compound  space group  case  theory  tensile surface stress averaged over directions [N/m]
monoclinic AgRu(SO₄)₂  C2/m  (101̄) slab, top layer O, then 3 O  r²SCAN  0.9